r2SCAN meta-GGA gives CoNiSi2 (space group P21, No. 4) an average bond length from Ni to its 13 closest atoms of 2.529 angstrom.